First-principles data

When Ag2La2MgTe5 in R3m is calculated with r²SCAN+rVV10, the density is 5.70 g/cm³, the energy above competing phases is 68 meV/atom and the cohesive energy is 4.04 eV/atom.